{"compound": "(101) surface of α-cristobalite SiO2 with a single-silanol density of 4.9 nm⁻²", "system": "C atom (in a molecule with no bond to the surface; bonded to 3 H and C; one of 2 alike) of intact adsorbed acetone, areal coverage of 0.61 per square nanometer", "method": "r²SCAN on r²SCAN+rVV10 geometries", "Bader charge of C (ground state) [e]": -0.05, "Bader charge of C (with the core hole, counting its charge) [e]": -1.15, "adsorbate's gain of Bader electrons with the core hole (which overstates the charge transfer)": 0.07}